Calculated properties

With DFT-PBE, we obtain for a sheet of TiSnSe4 (-1% biaxial strain in its plane) a calculated energy band gap of 0.00 eV.